Simulation summary

| crystal | method | remark | result |
|---|---|---|---|
| gas-phase reaction SiPh(OMe)3 + H2O → SiPh(OH)(OMe)2 + MeOH | ωB97M(2)//PBE0-D3(BJ) | not checked against measurements; the barrier from the reactants' complex may be much higher | HTS − ΣH(separated reactants) at 298 K, one step 95.1 kJ/mol |
| the gas-phase reaction SeF2 + NH3 → SeF(NH2) + HF | PBE0-D3(BJ) | not checked against measurements; the barrier from the reactants' complex may be much higher | HTS − ΣH(separated reactants) at 298 K, one step 79.5 kJ/mol; single-step activation entropy from isolated reactants at T = 298 K, p = 1 bar -151 J/(mol K) |